## gaseous MgH(tBu)⁺, doublet, cation of: (tert-butyl)hydridomagnesium
ωB97X-D3(BJ) results
center–ligand internuclear distance R(Mg–H): 1.658 angstrom
center–ligand internuclear distance R(Mg–C): 2.238 angstrom
angle between the Mg–C and Mg–H bonds: 179 deg

## gaseous MgH(OEt)⁻, doublet, anion of: ethoxohydridomagnesium
ωB97X-D3(BJ) results
center–ligand internuclear distance R(Mg–H): 1.778 angstrom
magnesium–oxygen distance: 1.870 angstrom
angle between the Mg–H and Mg–O bonds: 121 deg

## gaseous MgH2⁻, doublet, anion of: magnesium dihydride
ωB97X-D3(BJ) results
remark: the ion is at best metastable
center–ligand internuclear distance R(Mg–H): 1.787 angstrom
angle subtended at Mg by two H atoms: 124 deg